{"formula": "low-density amorphous InGaZnO₄ (mass density 5.24 g/cm³) containing an H_i defect", "case": "charge -1, as a hydroxyl whose O is bonded to Ga at 1.89 Å, In at 2.31 Å, with the next O 2.34 Å from H", "xc": "r²SCAN", "remark": "a learned potential made the glass; this method's wavenumbers just missed their lab check", "harmonic O-H stretch wavenumber [cm-1]": 3597, "O-H bond length [Å]": 0.975, "Bader charge of H [e]": 0.63}